Crystal & Symmetry & System & Theory & Result \\
\hline
epsilon-Cu₃Sb & - & - & DFT-PBEsol & density of states within about 0.2 eV of the Fermi level 0.280 states/eV per atom \\
Ni₃Te₂ & No. 11 & +1% isotropic strain within the (001) plane & revPBE & density of states within about 0.2 eV of the Fermi level 1.007 states/eV per atom; energy relative to the unstrained cell 1.377 meV/atom; mean in-plane stress, positive in tension 1.196 GPa \\